Calculated properties

With r2SCAN+rVV10, against HSE06's band edges, we obtain for a P interstitial defect in AgIn₃Sb₂Te₂ (P4̄m2, #115) a defect's donor level, below the conduction-band bottom of 0.16 eV, a defect's acceptor level, above the valence-band top of 0.29 eV and a defect's deepest level, from the nearer band edge of 0.16 eV. Calculations on substitutional Cr on the Tl site in CsTlF₄ (Pbcm, #57) with r2SCAN, against HSE06's band edges yield a defect's donor level, below the conduction-band bottom of 1.95 eV, a defect's deepest level, from the nearer band edge of 1.95 eV, a peak of the defect's emission of 1.27 eV and a defect's classical barrier to capture of 0.30 eV. With a hydrogen-like model (on r2SCAN+rVV10's band mass), we obtain for a Cl interstitial defect in BeGeSb₂ (I4̄2d, #122) (remark: a hydrogen-like estimate) a defect's donor level, below the conduction-band bottom of 0.02 eV and a defect's deepest level, from the nearer band edge of 0.02 eV. Calculations on a S interstitial defect in Al₂HfO₅ (Cmcm, #63) with r2SCAN, against HSE06's band edges yield a defect's donor level, below the conduction-band bottom of 3.46 eV, a defect's acceptor level, above the valence-band top of 3.35 eV and a defect's deepest level, from the nearer band edge of 3.35 eV. Calculations on interstitial Cd in HgCdSeS (R3m) with a hydrogen-like model (on r2SCAN's band mass) (remark: a hydrogen-like estimate) yield a defect's donor level, below the conduction-band bottom of 0.00 eV and a defect's deepest level, from the nearer band edge of 0.02 eV. Calculations on interstitial F in Ga4SnSb2Te (I-42m) with r2SCAN+rVV10, against HSE06's band edges yield a defect's donor level, below the conduction-band bottom of 0.64 eV, a defect's acceptor level, above the valence-band top of 0.15 eV and a defect's deepest level, from the nearer band edge of 0.15 eV. Calculations on substitutional As on the S site in C₂S₂F₄ (Pbca, #61) with r2SCAN+rVV10, against HSE06's band edges (remark: relaxed again to a volume 10% smaller than its try's) yield a defect's donor level, below the conduction-band bottom of 4.24 eV, a defect's acceptor level, above the valence-band top of 3.56 eV, a defect's deepest level, from the nearer band edge of 0.99 eV, a peak of the defect's emission of 2.99 eV and a defect's classical barrier to capture of 3.92 eV. With r2SCAN, against HSE06's band edges, we obtain for substitutional Mn on the Mg site in MgGeTeO₆ (P3̄1c, #163) a defect's donor level, below the conduction-band bottom of 2.61 eV and a defect's deepest level, from the nearer band edge of 2.12 eV. With r2SCAN+rVV10, against HSE06's band edges, we obtain for substitutional Ru on the Sn site in Ag₂CdSnSe₂S₂ (C2, #5) a defect's donor level, below the conduction-band bottom of 0.43 eV, a defect's deepest level, from the nearer band edge of 0.43 eV, a peak of the defect's emission of 0.47 eV and a defect's classical barrier to capture of 0.46 eV. With r2SCAN, against HSE06's band edges, we obtain for substitutional vanadium on the Ti site in HfTi₃O₈ (P2/c, #13) a defect's donor level, below the conduction-band bottom of 1.91 eV, a defect's acceptor level, above the valence-band top of 3.05 eV and a defect's deepest level, from the nearer band edge of 1.91 eV. With r2SCAN, against HSE06's band edges, we obtain for substitutional Mg on the Sc site in scheelite-type scandium vanadate a defect's donor level, below the conduction-band bottom of 3.06 eV, a defect's deepest level, from the nearer band edge of 0.92 eV and a defect's acceptor level, above the valence-band top of 0.92 eV. Calculations on substitutional Sb on the Si site in X2-yttrium orthosilicate with r2SCAN, against HSE06's band edges yield a defect's donor level, below the conduction-band bottom of 3.06 eV, a defect's acceptor level, above the valence-band top of 3.45 eV, a defect's deepest level, from the nearer band edge of 3.06 eV, a peak of the defect's emission of 1.97 eV and a defect's classical barrier to capture of 0.69 eV. With r2SCAN, against HSE06's band edges, we obtain for a C interstitial defect in Ga₂Al₄O₉ (P3̄c1, #165) a defect's donor level, below the conduction-band bottom of 2.31 eV, a defect's acceptor level, above the valence-band top of 4.34 eV and a defect's deepest level, from the nearer band edge of 3.01 eV. With r2SCAN, against HSE06's band edges, we obtain for substitutional Pt on the Al site in Ag₂Al₂SeS₃ (C2, #5) a defect's donor level, below the conduction-band bottom of 2.10 eV, a defect's acceptor level, above the valence-band top of 1.58 eV and a defect's deepest level, from the nearer band edge of 1.33 eV. Calculations on a Na interstitial defect in Ag₂(ClO₄)(SCN) (C2/c, #15) with r2SCAN, against HSE06's band edges yield a defect's donor level, below the conduction-band bottom of 1.69 eV, a defect's acceptor level, above the valence-band top of 2.36 eV and a defect's deepest level, from the nearer band edge of 1.69 eV. Calculations on an Al interstitial defect in Hg₂Ge₂AsP₃ (C2, #5) with a hydrogen-like model (on r2SCAN's band mass) (remark: a hydrogen-like estimate) yield a defect's donor level, below the conduction-band bottom of 0.00 eV and a defect's deepest level, from the nearer band edge of 0.02 eV. Calculations on Si on Bi's site in Bi14WO24 (P1) with r2SCAN, against HSE06's band edges yield a defect's donor level, below the conduction-band bottom of 0.81 eV and a defect's deepest level, from the nearer band edge of 0.81 eV. With r2SCAN, against HSE06's band edges, we obtain for a H interstitial defect in Bi₂O₂(SO₄) (C2/c, #15) a defect's donor level, below the conduction-band bottom of 0.84 eV, a defect's deepest level, from the nearer band edge of 0.84 eV, a defect's acceptor level, above the valence-band top of 3.19 eV and a formation energy of interstitial H⁺ at the valence-band top of -1.37 eV. With r2SCAN, against HSE06's band edges, we obtain for a F interstitial defect in Ir₃Si₅ (P2₁/c, #14) a defect's donor level, below the conduction-band bottom of 0.74 eV, a defect's acceptor level, above the valence-band top of 0.76 eV and a defect's deepest level, from the nearer band edge of 0.74 eV. With r2SCAN, against HSE06's band edges, we obtain for substitutional Tl on the Pb site in Pb₄TiO₆ (Cc, #9) a defect's donor level, below the conduction-band bottom of 2.11 eV, a defect's deepest level, from the nearer band edge of 1.20 eV, a defect's acceptor level, above the valence-band top of 1.20 eV, a defect's classical barrier to capture of 0.39 eV and a peak energy of the acceptor's emission of 1.26 eV. Calculations on a Na interstitial defect in cubic zirconium tungstate (P2₁3, #198) with r2SCAN, against HSE06's band edges yield a defect's donor level, below the conduction-band bottom of 1.04 eV and a defect's deepest level, from the nearer band edge of 1.04 eV. Calculations on a Zn interstitial defect in MgCdGe₂As₄ (I4̄, #82) with r2SCAN+rVV10, against HSE06's band edges yield a defect's donor level, below the conduction-band bottom of 0.09 eV and a defect's deepest level, from the nearer band edge of 0.31 eV. With r2SCAN, against HSE06's band edges, we obtain for a Cl interstitial defect in Ag₂AlBS₄ (I4̄, #82) a defect's donor level, below the conduction-band bottom of 2.19 eV, a defect's acceptor level, above the valence-band top of 1.30 eV and a defect's deepest level, from the nearer band edge of 1.30 eV. With a hydrogen-like model (on r2SCAN's band mass), we obtain for a Ga interstitial defect in B1 zinc oxide (remark: a hydrogen-like estimate) a defect's donor level, below the conduction-band bottom of 0.01 eV and a defect's deepest level, from the nearer band edge of 0.04 eV. Calculations on substitutional C on the P site in CaSiP₂ (P4₁2₁2, #92) with r2SCAN, against HSE06's band edges yield a defect's donor level, below the conduction-band bottom of 1.08 eV, a defect's acceptor level, above the valence-band top of 0.64 eV and a defect's deepest level, from the nearer band edge of 0.64 eV. Calculations on a Co interstitial defect in GaAlSb₂ (P4̄m2, #115) with r2SCAN+rVV10, against HSE06's band edges yield a defect's donor level, below the conduction-band bottom of 0.51 eV and a defect's deepest level, from the nearer band edge of 0.51 eV. Calculations on substitutional Nb on the Ag site in Ag₃Cu₃P₂S₈ (P1, #1) with r2SCAN, against HSE06's band edges yield a defect's donor level, below the conduction-band bottom of 1.30 eV, a defect's acceptor level, above the valence-band top of 1.52 eV and a defect's deepest level, from the nearer band edge of 1.03 eV. With a hydrogen-like model (on r2SCAN+rVV10's band mass), we obtain for a Zn interstitial defect in Hg₂CdTe₃ (Cc, #9) (remark: a hydrogen-like estimate) a defect's donor level, below the conduction-band bottom of 0.00 eV and a defect's deepest level, from the nearer band edge of 0.01 eV. With r2SCAN, against HSE06's band edges, we obtain for a S interstitial defect in Mg₂AsN₃ (Cmc2₁, #36) a defect's donor level, below the conduction-band bottom of 2.85 eV, a defect's acceptor level, above the valence-band top of 3.90 eV and a defect's deepest level, from the nearer band edge of 1.25 eV. With r2SCAN+rVV10, against HSE06's band edges, we obtain for substitutional Co on the Bi site in SrBi₂O₄ (C2/m, #12) a defect's donor level, below the conduction-band bottom of 2.46 eV, a defect's acceptor level, above the valence-band top of 2.40 eV, a defect's deepest level, from the nearer band edge of 1.34 eV, a peak of the defect's emission of 1.38 eV and a defect's classical barrier to capture of 0.47 eV. Calculations on substitutional Ge on the N site in zinc azide (P2₁/c, #14) with r2SCAN+rVV10, against HSE06's band edges yield a defect's donor level, below the conduction-band bottom of 2.23 eV, a defect's acceptor level, above the valence-band top of 2.98 eV, a defect's deepest level, from the nearer band edge of 2.23 eV, a peak of the defect's emission of 2.08 eV and a defect's classical barrier to capture of 1.19 eV. Calculations on substitutional Co on the Si site in 2H-silicon carbide (P6₃mc, #186) with r2SCAN, against HSE06's band edges yield a defect's donor level, below the conduction-band bottom of 1.92 eV, a defect's acceptor level, above the valence-band top of 1.66 eV and a defect's deepest level, from the nearer band edge of 1.51 eV.